Calculated properties

At the r2SCAN-D4//ωB97X-D3(BJ) level, the gas-phase formation of SiF2(OH)2 and HF from SiF3OH and H2O by protonolysis (remark: the same calculation in ωB97M-V missed its lab check on activation energies) shows an enthalpy barrier at 298 K with respect to the free reactants on the singlet potential energy surface of 78.5 kJ/mol.
At the CCSD(T)//ωB97X-D3(BJ) level, the gas-phase oxidative addition of HBr to Pt(CH2CHCH2)2 to form PtH(CH2CHCH2)2Br (remark: the same calculation in ωB97M-V missed its lab check on activation energies; its basis overbinds saddles with such heavy atoms, so the barrier is probably too low) shows an enthalpy barrier at 298 K with respect to the free reactants on the singlet potential energy surface of 49.5 kJ/mol.